According to r2SCAN+rVV10, BiSnZnSb (R3m) has an ε$_{2}$^inter(0.5 eV) of 20, an ε$_{2}$^inter(0.75 eV) of 14, an ε$_{2}$^inter(1 eV) of 13, an ε$_{2}$^inter(1.25 eV) of 13, an ε$_{2}$^inter(1.5 eV) of 11 and an ε$_{2}$^inter(2 eV) of 10. At the DFT (r2SCAN) level, HfZrPd2Cu2Ga2 (P-4m2) shows an ε$_{2}$^inter(3 eV) of 12 and an ε$_{2}$^inter(5 eV) of 14. At the DFT (r2SCAN) level, Al$_{3}$CuRh$_{2}$Hf$_{3}$ (P$\bar{6}$2m) shows an ε$_{2}$^inter(3 eV) of 16 and an ε$_{2}$^inter(5 eV) of 11. At the DFT (r2SCAN) level, Zn$_{4}$Au$_{9}$Ag$_{2}$ (P$\bar{3}$m1) shows an ε$_{2}$^inter(3 eV) of 4.2 and an ε$_{2}$^inter(5 eV) of 4.3. According to DFT (r2SCAN), YAsSe (I4/mmm) has an ε$_{2}$^inter(3 eV) of 5.7 and an ε$_{2}$^inter(5 eV) of 11. According to DFT (r2SCAN), Ni$_{2}$Zr$_{2}$Hf$_{3}$ (C2/m) has an ε$_{2}$^inter(0.5 eV) of 77, an ε$_{2}$^inter(0.75 eV) of 51, an ε$_{2}$^inter(1 eV) of 38, an ε$_{2}$^inter(1.25 eV) of 33, an ε$_{2}$^inter(1.5 eV) of 29 and an ε$_{2}$^inter(2 eV) of 21. According to DFT (r2SCAN), Y$_{6}$CS$_{5}$ (C2/m) has an ε$_{2}$^inter(0.5 eV) of 22, an ε$_{2}$^inter(0.75 eV) of 25, an ε$_{2}$^inter(1 eV) of 13, an ε$_{2}$^inter(1.25 eV) of 6.0, an ε$_{2}$^inter(1.5 eV) of 3.2 and an ε$_{2}$^inter(2 eV) of 1.6. At the DFT (r2SCAN) level, UBC (uranium boron carbide) (Cmcm) shows an ε$_{2}$^inter(3 eV) of 12 and an ε$_{2}$^inter(5 eV) of 8.0. According to DFT (r2SCAN), SrIr12B6 (R-3m) has an ε$_{2}$^inter(0.5 eV) of 81, an ε$_{2}$^inter(0.75 eV) of 44, an ε$_{2}$^inter(1 eV) of 30, an ε$_{2}$^inter(1.25 eV) of 28, an ε$_{2}$^inter(1.5 eV) of 30 and an ε$_{2}$^inter(2 eV) of 26. According to DFT (r2SCAN), Rh$_{4}$Hf$_{3}$Si$_{4}$ (Immm) has an ε$_{2}$^inter(0.5 eV) of 37, an ε$_{2}$^inter(0.75 eV) of 22, an ε$_{2}$^inter(1 eV) of 15, an ε$_{2}$^inter(1.25 eV) of 22, an ε$_{2}$^inter(1.5 eV) of 23 and an ε$_{2}$^inter(2 eV) of 21. At the DFT (r2SCAN) level, Zr2TaB6 (P6/mmm) shows an ε$_{2}$^inter(0.5 eV) of 29, an ε$_{2}$^inter(0.75 eV) of 25, an ε$_{2}$^inter(1 eV) of 19, an ε$_{2}$^inter(1.25 eV) of 18, an ε$_{2}$^inter(1.5 eV) of 15 and an ε$_{2}$^inter(2 eV) of 14. At the DFT (r2SCAN) level, SmTl3 (Pm-3m) shows an ε$_{2}$^inter(0.5 eV) of 111, an ε$_{2}$^inter(0.75 eV) of 55, an ε$_{2}$^inter(1 eV) of 40, an ε$_{2}$^inter(1.25 eV) of 34, an ε$_{2}$^inter(1.5 eV) of 28 and an ε$_{2}$^inter(2 eV) of 19. At the DFT (r2SCAN) level, PtMgScLi (F$\bar{4}$3m) shows an ε$_{2}$^inter(3 eV) of 9.5 and an ε$_{2}$^inter(5 eV) of 5.7. According to DFT (r2SCAN), Ni$_{8}$Zr$_{3}$Mg (R3m) has an ε$_{2}$^inter(3 eV) of 16 and an ε$_{2}$^inter(5 eV) of 8.5. According to DFT (r2SCAN), Mg$_{7}$Sc$_{3}$ (C2/m) has an ε$_{2}$^inter(0.5 eV) of 77, an ε$_{2}$^inter(0.75 eV) of 48, an ε$_{2}$^inter(1 eV) of 32, an ε$_{2}$^inter(1.25 eV) of 27, an ε$_{2}$^inter(1.5 eV) of 23 and an ε$_{2}$^inter(2 eV) of 18. At the DFT (r2SCAN) level, InEu$_{2}$ (Pnma) shows an ε$_{2}$^inter(3 eV) of 8.2 and an ε$_{2}$^inter(5 eV) of 5.2. According to DFT (r2SCAN), PtPd$_{3}$La$_{2}$As$_{4}$ (P$\bar{4}$m2) has an ε$_{2}$^inter(3 eV) of 11 and an ε$_{2}$^inter(5 eV) of 8.0. At the DFT (r2SCAN) level, Zn$_{2}$Zr$_{4}$N (Fd$\bar{3}$m) shows an ε$_{2}$^inter(3 eV) of 15 and an ε$_{2}$^inter(5 eV) of 6.8. At the DFT (r2SCAN) level, κ-Mo$_{4}$Zr$_{9}$S shows an ε$_{2}$^inter(0.5 eV) of 85, an ε$_{2}$^inter(0.75 eV) of 65, an ε$_{2}$^inter(1 eV) of 47, an ε$_{2}$^inter(1.25 eV) of 36, an ε$_{2}$^inter(1.5 eV) of 35 and an ε$_{2}$^inter(2 eV) of 29. According to DFT (r2SCAN), CuNi$_{3}$Co (R3m) has an ε$_{2}$^inter(3 eV) of 12 and an ε$_{2}$^inter(5 eV) of 4.1. According to DFT (r2SCAN), GaCaBa (C2/m) has an ε$_{2}$^inter(3 eV) of 6.4 and an ε$_{2}$^inter(5 eV) of 3.3. At the DFT (r2SCAN) level, Ga$_{9}$ZnZr$_{2}$ (P4/mmm) shows an ε$_{2}$^inter(3 eV) of 17 and an ε$_{2}$^inter(5 eV) of 7.2. According to r2SCAN+rVV10, Ge3Te4 (R-3m) has an ε$_{2}$^inter(3 eV) of 29 and an ε$_{2}$^inter(5 eV) of 3.7. At the DFT (r2SCAN) level, Zn$_{3}$Sc$_{2}$Ca (P4/mmm) shows an ε$_{2}$^inter(0.5 eV) of 63, an ε$_{2}$^inter(0.75 eV) of 26, an ε$_{2}$^inter(1 eV) of 19, an ε$_{2}$^inter(1.25 eV) of 15, an ε$_{2}$^inter(1.5 eV) of 17 and an ε$_{2}$^inter(2 eV) of 12.